DFT results

Calculations on the (010) surface of In3GaSb4 in Cm (6.9 Å film) with PBE yield a surface energy of 0.38 J/m².
With EAM (force field), we obtain for Fe5Ni2 (100) in C2/m (4.1 Å slab) a surface energy of 1.72 J/m².